First-principles data

Formula	Space group	System	Theory	Remark	Result
BiTeF	P63mc	-	r2SCAN	-	volume 27.9 A^3/atom
NbIrGe	P-6m2, no. 187	-	r2SCAN	-	density ρ 12.85 g/cc; average nearest-neighbor distance 2.617 Å; lattice parameter a 4.311 Å; lattice constant c 2.873 Å; mean Nb-site bond distance (CN = 14) 2.874 Å
Pt4Pd6LiAu	I4/mmm, no. 139	-	PBEsol	-	volume 14.7 A^3/atom
CsRb2InBr4	P2/m, no. 10	+3.6% axial strain along [010] at fixed cross-section	DD-r2SCANH	-	computed Eg 5.44 eV
Bi2S2Se	Immm, no. 71	-	HSE06	-	computed minimum vertical band gap 1.458 eV
Al5N2P2Sb	R3m, no. 160	uniaxially strained by +0.75% along [11-20]	HSE06	doubtful	density of states within about 0.2 eV of the Fermi energy 0.147 states/eV per atom
CdBe4SSe4	I-4m2, no. 119	-	r2SCAN	-	volume 18.6 A^3/atom
CrIr5	Cmmm, no. 65	at the lattice parameters of CrCu5	PBEsol	-	density of states within about 0.2 eV of the Fermi energy 0.739 states/eV per atom
Li2CdSnBr6	R3, no. 146	+1.5% equibiaxial strain in (10-10)	r2SCAN	-	volume 28.1 A^3/atom
Mg2PbSnTe4	Pmm2	-	SCAN+rVV10	doubtful: it includes the strain energy of another functional's geometry	enthalpy of formation -0.57 eV per atom
Ta4GaInC2	P-6m2, no. 187	at the lattice parameters of Ta4GaAlC2	SOGGA	-	computed Eg 0.00 eV
arsenopyrite-type FeAsTe	-	-	N12	-	enthalpy of formation -0.42 eV per atom